When Si replacing Ti at the (011) twin boundary of C54-type TiSi2 (areal solute density 0.88 atoms/nm², lattice parameters ordered a < b < c) is calculated with r²SCAN (remark: not checked against measurements), the E_seg at the most stable site vs. the same site type in bulk TiSi2 (negative if bound) is -0.84 eV.